DFT results

When the surface step CHCCHCCCHCHO* + O* → CHCCHCCCHCO* + OH* on the (10$\bar{1}$1) face of ruthenium is calculated with harmonic transition-state theory on RPBE//rev-vdW-DF2 (remark: a lower path, on which other bonds change too, may exist; the barrier may be far too high, as the path may not begin at the reactant's lowest pose), the log10 of the forward rate constant in site⁻¹ s⁻¹ at 200 °C and unit coverages is -7.5, the log10 of the forward rate constant in site⁻¹ s⁻¹ at 300 °C and unit coverages is -3.9, the log10 of the forward rate constant in site⁻¹ s⁻¹ at 400 °C and unit coverages is -1.4 and the 300 °C reverse rate constant per site at unit coverages, log10(k/s⁻¹) is -3.7.
When the reaction CH3CHCHC* → CH2CHCHC* + H* on Al/Ni-terminated NiAl(110) is calculated with harmonic transition-state theory on r2SCAN+rVV10//rev-vdW-DF2 (remark: the same calculation in rev-vdW-DF2 missed its lab check on barriers), the decadic logarithm of the forward rate coefficient in s⁻¹ at 200 °C is 4.1, the decadic logarithm of the forward rate coefficient in s⁻¹ at 300 °C is 5.6, the decadic logarithm of the forward rate coefficient in s⁻¹ at 400 °C is 6.7 and the 300 °C reverse rate constant per site at unit coverages, log10(k/s⁻¹) is 7.2.
When the TaN(10$\bar{1}$1) surface reaction Ta(NH)F$_3$* → TaNF$_3$* + H* (ε phase, N-terminated slab) is calculated with harmonic transition-state theory on r2SCAN+rVV10//rev-vdW-DF2 (remark: the same calculation in rev-vdW-DF2 missed its lab check on barriers), the decadic logarithm of the forward rate coefficient in s⁻¹ at 200 °C is 5.0, the decadic logarithm of the forward rate coefficient in s⁻¹ at 300 °C is 6.4, the decadic logarithm of the forward rate coefficient in s⁻¹ at 400 °C is 7.4 and the 300 °C reverse rate constant per site at unit coverages, log10(k/s⁻¹) is -1.9.
We ran harmonic transition-state theory on rev-vdW-DF2 on the elementary step Nb(CH$_3$)Cl* + * → NbCl* + CH$_3$* on Si-terminated NbSi$_2$(10$\bar{1}$2) (remark: this method missed its lab check on barriers) and found that its decadic logarithm of the forward rate coefficient in s⁻¹ at 200 °C is 7.2, its decadic logarithm of the forward rate coefficient in s⁻¹ at 300 °C is 8.3, its decadic logarithm of the forward rate coefficient in s⁻¹ at 400 °C is 9.0 and its 300 °C reverse rate constant per site at unit coverages, log10(k/s⁻¹) is 3.3.
We ran harmonic transition-state theory on RPBE//rev-vdW-DF2 on the elementary step SiClN(C(CH$_3$)(NCH$_3$))(CH$_3$)* → SiCl* + Me-amd* on the silicon-terminated (111) surface of NiSi$_2$ (Me-amd: N,N'-dimethylacetamidinate) and found that its decadic logarithm of the forward rate coefficient in s⁻¹ at 200 °C is 4.2, its decadic logarithm of the forward rate coefficient in s⁻¹ at 300 °C is 5.8, its decadic logarithm of the forward rate coefficient in s⁻¹ at 400 °C is 6.9 and its 300 °C reverse rate constant per site at unit coverages, log10(k/s⁻¹) is 4.6.
When Mo(NH$_3$)Cl$_2$*-to-Mo(HCl)(NH$_2$)Cl* conversion on Mo/N-terminated beta-Mo$_2$N(001) is calculated with harmonic transition-state theory on rev-vdW-DF2 (remark: this method missed its lab check on barriers), the decadic logarithm of the forward rate coefficient in s⁻¹ at 200 °C is -3.1, the decadic logarithm of the forward rate coefficient in s⁻¹ at 300 °C is -0.3, the decadic logarithm of the forward rate coefficient in s⁻¹ at 400 °C is 1.6 and the log10(k_−1/s⁻¹), reverse step, T = 300 °C is 10.2.
When the reaction CH3C(O)2CHC(CH3)O* + O* → CH3C(O)2CHC(CH2)O* + OH* on Mo(111) is calculated with harmonic transition-state theory on RPBE//rev-vdW-DF2, the log10 of the forward rate constant in site⁻¹ s⁻¹ at 200 °C and unit coverages is 8.8, the log10 of the forward rate constant in site⁻¹ s⁻¹ at 300 °C and unit coverages is 9.4, the log10 of the forward rate constant in site⁻¹ s⁻¹ at 400 °C and unit coverages is 9.9 and the 300 °C reverse rate constant per site at unit coverages, log10(k/s⁻¹) is 10.1.
We ran harmonic transition-state theory on RPBE//rev-vdW-DF2 on the reaction Ru(Me-amd)2(CO)2* → Ru(Me-amd)(CO)2* + Me-amd* on Ru/Si-terminated CsCl-type RuSi(110) (Me-amd: N,N'-dimethylacetamidinate) (remark: DFT didn't follow the whole path; the reactant is unbound in this method, so this means little) and found that its decadic logarithm of the forward rate coefficient in s⁻¹ at 200 °C is -5.0, its decadic logarithm of the forward rate coefficient in s⁻¹ at 300 °C is -2.4 and its decadic logarithm of the forward rate coefficient in s⁻¹ at 400 °C is -0.5.
When the reaction Ni(iPr-amd)2* → Ni(iPr-amd)* + iPr-amd* on Ni-terminated δ-Ni2Si(100) (axes b < a < c) (iPr-amd: N,N'-diisopropylacetamidinate) is calculated with harmonic transition-state theory on rev-vdW-DF2 (remark: this method missed its lab check on barriers; DFT didn't follow the whole path), the decadic logarithm of the forward rate coefficient in s⁻¹ at 200 °C is 7.5, the decadic logarithm of the forward rate coefficient in s⁻¹ at 300 °C is 8.6, the decadic logarithm of the forward rate coefficient in s⁻¹ at 400 °C is 9.4, the 300 °C reverse rate constant per site at unit coverages, log10(k/s⁻¹) is -7.8 and the base-10 logarithm of the reactive sticking coefficient at 300 °C is 0.0.
We ran harmonic transition-state theory on RPBE//rev-vdW-DF2 on cyclo[C(O)CH$_2$CH$_2$CHCHCH$_2$CH$_2$CH]_ads → cyclo[C(O)CH$_2$CHCHCHCH$_2$CH$_2$CH]_ads + H_ads at the copper (111) surface and found that its decadic logarithm of the forward rate coefficient in s⁻¹ at 200 °C is -2.0, its decadic logarithm of the forward rate coefficient in s⁻¹ at 300 °C is 0.5, its decadic logarithm of the forward rate coefficient in s⁻¹ at 400 °C is 2.3 and its 300 °C reverse rate constant per site at unit coverages, log10(k/s⁻¹) is 7.1.
When the CHOH* → CH* + OH* step on the Al-terminated (110) facet of γ-TiAl is calculated with harmonic transition-state theory on optB88-vdW//rev-vdW-DF2 (remark: the same calculation in rev-vdW-DF2 missed its lab check on barriers), the decadic logarithm of the forward rate coefficient in s⁻¹ at 200 °C is 13.0, the decadic logarithm of the forward rate coefficient in s⁻¹ at 300 °C is 13.0, the decadic logarithm of the forward rate coefficient in s⁻¹ at 400 °C is 13.0 and the 300 °C reverse rate constant per site at unit coverages, log10(k/s⁻¹) is -6.8.
When the surface reaction AlH$_2$(N(CH$_3$)$_2$)(ads) → AlH$_2$(ads) + N(CH$_3$)$_2$(ads) on Al$_3$Ta(110) with Al termination is calculated with harmonic transition-state theory on rev-vdW-DF2 (remark: this method missed its lab check on barriers), the decadic logarithm of the forward rate coefficient in s⁻¹ at 200 °C is 3.2, the decadic logarithm of the forward rate coefficient in s⁻¹ at 300 °C is 5.0, the decadic logarithm of the forward rate coefficient in s⁻¹ at 400 °C is 6.2, the 300 °C reverse rate constant per site at unit coverages, log10(k/s⁻¹) is 9.1 and the base-10 logarithm of the reactive sticking coefficient at 300 °C is 0.0.